Simulation summary

An O atom (neighbours Zn at 1.93 Å (which has 4 O), Ga at 2.00 Å (5 O), Zn at 2.01 Å (4 O), Zn at 2.04 Å (5 O)) in amorphous GaZnO_x (Ga/Zn = 1/2) (defect-free, quenched sample 5, 1 eV broadening, energy scale calibrated to ZnO's measured peak) was studied in r2SCAN with a full core hole (remark: such values missed their lab check; a learned potential made the glass), where its onset of the O K-edge absorption (where the cross-section reaches 0.25 Mb) equals 532.01 eV, its centroid of the O K-edge absorption (over 528 to 548 eV) equals 538.87 eV, its peak energy of the O K-edge absorption (1st of 3 peaks) equals 535.0 eV, its peak energy of the O K-edge absorption (2nd of 3 peaks) equals 538.4 eV and its peak energy of the O K-edge absorption (3rd of 3 peaks) equals 541.0 eV.
An O atom (neighbours Zn at 2.02 Å (which has 5 O), Zn at 2.06 Å (4 O), In at 2.17 Å (5 O), In at 2.22 Å (6 O)) in amorphous InGaZnO₄ with a low mass density of 5.53 g cm⁻³ (defect-free, quenched sample 6, 1 eV broadening, energy scale calibrated to ZnO's measured peak) was studied in r2SCAN with half a core hole (remark: such values missed their lab check; a learned potential made the glass), where its onset of the O K-edge absorption (where the cross-section reaches 0.25 Mb) equals 531.62 eV, its centroid of the O K-edge absorption (over 528 to 548 eV) equals 538.28 eV, its peak energy of the O K-edge absorption (1st of 3 peaks) equals 534.2 eV, its peak energy of the O K-edge absorption (2nd of 3 peaks) equals 538.0 eV and its peak energy of the O K-edge absorption (3rd of 3 peaks) equals 541.4 eV.
Within r2SCAN with half a core hole, an O atom (neighbours Ga at 1.87 Å (which has 4 O), Ga at 1.89 Å (4 O), Zn at 1.99 Å (4 O)) in amorphous GaZnO_x (Ga/Zn = 2/1) (defect-free, quenched sample 8, 1 eV broadening, energy scale calibrated to ZnO's measured peak) (remark: such values missed their lab check; a learned potential made the glass) is found to have an onset of the O K-edge absorption (where the cross-section reaches 0.25 Mb) of 532.70 eV, a centroid of the O K-edge absorption (over 528 to 548 eV) of 538.93 eV, a peak energy of the O K-edge absorption (1st of 4 peaks) of 534.6 eV, a peak energy of the O K-edge absorption (2nd of 4 peaks) of 535.8 eV, a peak energy of the O K-edge absorption (3rd of 4 peaks) of 537.8 eV and a peak energy of the O K-edge absorption (4th of 4 peaks) of 540.9 eV.
An O atom (of a hydroxyl; neighbours Ga at 1.87 Å (which has 4 O), Ga at 2.26 Å (5 O), In at 2.32 Å (6 O); H at 0.993 Å; 0.99 Å from the defect) at interstitial H (charge +1; as a hydroxyl; nearest metals Zn at 2.3 Å, Zn at 2.4 Å, Ga at 2.4 Å, Ga at 2.5 Å and In at 3.0 Å) in non-crystalline In–Ga–Zn oxide with [In]:[Ga]:[Zn] = 2:3:1 (1 eV broadening, energy scale calibrated to ZnO's measured peak) was studied in r2SCAN with half a core hole (remark: such values missed their lab check; a learned potential made the glass), where its onset of the O K-edge absorption (where the cross-section reaches 0.25 Mb) equals 533.83 eV, its centroid of the O K-edge absorption (over 528 to 548 eV) equals 540.47 eV, its peak energy of the O K-edge absorption (1st of 2 peaks) equals 536.4 eV and its peak energy of the O K-edge absorption (2nd of 2 peaks) equals 541.0 eV.
Within LAK with a full core hole on r2SCAN geometries, an O atom (neighbours Ga at 1.83 Å (which has 4 O), Zn at 2.06 Å (4 O), In at 2.14 Å (5 O), Zn at 2.16 Å (5 O); 2.58 Å from the defect) at an O vacancy (charge +2; the missing O was bonded to 2 In and 1 Ga; nearest metals In at 2.2 Å, Ga at 2.3 Å, In at 2.6 Å, In at 3.0 Å and Ga at 3.4 Å) in non-crystalline In–Ga–Zn oxide with [In]:[Ga]:[Zn] = 3:2:1 (1 eV broadening, energy scale calibrated to ZnO's measured peak) (remark: such values missed their lab check; a learned potential made the glass) is found to have an onset of the O K-edge absorption (where the cross-section reaches 0.25 Mb) of 531.93 eV, a centroid of the O K-edge absorption (over 528 to 548 eV) of 538.46 eV and a peak energy of the O K-edge absorption (the only peak) of 537.3 eV.
An O atom (neighbours In at 2.11 Å (which has 6 O), In at 2.12 Å (6 O), In at 2.14 Å (6 O), In at 2.34 Å (6 O)) in amorphous InGaO_x (In/Ga = 3/1) (defect-free, quenched sample 3, 1 eV broadening, energy scale calibrated to ZnO's measured peak) was studied in r2SCAN with half a core hole (remark: such values missed their lab check; a learned potential made the glass), where its onset of the O K-edge absorption (where the cross-section reaches 0.25 Mb) equals 531.60 eV, its centroid of the O K-edge absorption (over 528 to 548 eV) equals 538.60 eV, its peak energy of the O K-edge absorption (1st of 3 peaks) equals 533.4 eV, its peak energy of the O K-edge absorption (2nd of 3 peaks) equals 537.0 eV and its peak energy of the O K-edge absorption (3rd of 3 peaks) equals 540.0 eV.
Within LAK with a full core hole on r2SCAN geometries, an O atom (neighbours Ga at 1.83 Å (which has 4 O), Ga at 1.86 Å (4 O), Zn at 1.94 Å (4 O)) in amorphous Ga-Zn oxide (Ga:Zn = 1:1) (defect-free, quenched sample 4, 1 eV broadening, energy scale calibrated to ZnO's measured peak) (remark: such values missed their lab check; a learned potential made the glass) is found to have an onset of the O K-edge absorption (where the cross-section reaches 0.25 Mb) of 532.61 eV, a centroid of the O K-edge absorption (over 528 to 548 eV) of 538.71 eV, a peak energy of the O K-edge absorption (1st of 3 peaks) of 535.7 eV, a peak energy of the O K-edge absorption (2nd of 3 peaks) of 537.4 eV and a peak energy of the O K-edge absorption (3rd of 3 peaks) of 543.8 eV.
An O atom (neighbours Ga at 1.81 Å (which has 4 O), Ga at 1.92 Å (5 O), Ga at 1.97 Å (5 O)) in amorphous In-Ga-Zn oxide (In:Ga:Zn = 1:4:1) (defect-free, quenched sample 8, 1 eV broadening, energy scale calibrated to ZnO's measured peak) was studied in LAK with a full core hole on r2SCAN geometries (remark: such values missed their lab check; a learned potential made the glass), where its onset of the O K-edge absorption (where the cross-section reaches 0.25 Mb) equals 532.23 eV, its centroid of the O K-edge absorption (over 528 to 548 eV) equals 538.87 eV, its peak energy of the O K-edge absorption (1st of 2 peaks) equals 534.6 eV and its peak energy of the O K-edge absorption (2nd of 2 peaks) equals 539.3 eV.
An O atom (neighbours Ga at 1.82 Å (which has 5 O), Ga at 1.85 Å (5 O)) in amorphous InGaO_x (In/Ga = 1/5) (defect-free, quenched sample 5, 1 eV broadening, energy scale calibrated to ZnO's measured peak) was studied in LAK with a full core hole on r2SCAN geometries (remark: such values missed their lab check; a learned potential made the glass), where its onset of the O K-edge absorption (where the cross-section reaches 0.25 Mb) equals 532.00 eV, its centroid of the O K-edge absorption (over 528 to 548 eV) equals 538.76 eV, its peak energy of the O K-edge absorption (1st of 3 peaks) equals 534.2 eV, its peak energy of the O K-edge absorption (2nd of 3 peaks) equals 539.0 eV and its peak energy of the O K-edge absorption (3rd of 3 peaks) equals 545.2 eV.